crystal	space group	observed	method	strongest Raman line [cm-1]	strongest Raman line percent of area	strongest Raman line efficiency [×10⁻⁹ per cm per sr]	total Raman efficiency [×10⁻⁹ per cm per sr]	mean electronic permittivity
Cu2ZnSiSe4	Pmn21	-	DFT (r2SCAN)	215	29	2900	9800	8.01
Au2In2Se3S	C2	-	r²SCAN+rVV10 and r²SCAN	159	26	6500	25000	7.97
SrLiP	P6$_3$/mmc, no. 194	-	DFT (r2SCAN)	162	57	250	430	6.96
Zr$_3$PbO$_8$	I-42m, no. 121	-	DFT (r2SCAN)	671	30	890	2900	5.50
Cd2TeSe	I-42d	-	r²SCAN+rVV10 and r²SCAN	124	49	280	590	7.08
V$_2$O$_5$	Pnma, no. 62	V2O5 (Pmmn): electronic permittivity = 4	r²SCAN+rVV10 and r²SCAN	144	26	1700	6600	4.86
MgY$_2$S$_4$	Cmc2$_1$, no. 36	-	DFT (r2SCAN)	284	14	89	660	5.94
SiC	P3m1, no. 156	SiC (3C, F-43m): electronic permittivity = 6.52 (300 K)	DFT (r2SCAN)	800	32	44	140	6.58